DFT results

We ran DFT (LDA) on Pb substituting for Al (site 1 of 3) in ScAl3N4 (P3m1) (1 in 12) (remark: doubtful) and found that its cell spin magnetic moment is 0.125 μB and its highest spin magnetic moment among all atomic sites is 0.046 μB.
When a neutral H interstitial in Mo4SeTe7 (P3m1) (36-atom cell) is calculated with rev-vdW-DF2 (remark: doubtful: the moment doesn't fit the electron count, so bands are partly filled on this k-mesh), the cell spin magnetic moment is 0.621 μB and the highest spin magnetic moment among all atomic sites is 0.135 μB.
When Cd at the In position in InOBr (Pmmn) (1 in 8) is calculated with r²SCAN+rVV10, the cell spin magnetic moment is 0.986 μB and the highest spin magnetic moment among all atomic sites is 0.132 μB.
We ran PBE+D3 on a neutral vacant Sb site in SbSeBr (Pnma) (24-atom cell) (remark: doubtful) and found that its cell spin magnetic moment is 0.333 μB and its highest spin magnetic moment among all atomic sites is 0.130 μB.
We ran DFT-PBEsol on a neutral vacant Si site (next to 3 Co and 1 Ni) in V$_{2}$CoNiSi$_{2}$ (R3m) (24-atom cell) and found that its cell spin magnetic moment is 0.000 μB and its highest spin magnetic moment among all atomic sites is 0.000 μB.
When Ti substituting for W in WMoSe2Te2 (P3m1) (1 in 4) is calculated with rev-vdW-DF2 (remark: doubtful), the cell spin magnetic moment is 0.372 μB and the highest spin magnetic moment among all atomic sites is 0.100 μB.
When Cd at the Al position (4-fold site) in sillimanite (Al$_{2}$SiO$_{5}$) (1 in 8) is calculated with DFT-PBEsol, the cell spin magnetic moment is 0.999 μB and the highest spin magnetic moment among all atomic sites is 0.173 μB.
We ran DFT-r2SCAN on N at the O position (site 3 of 6) in ordered Ga$_{1.5}$Al$_{0.5}$O$_{3}$ (Cm) (4.17% N) and found that its cell spin magnetic moment is 1 μB and its highest spin magnetic moment among all atomic sites is 0.518 μB.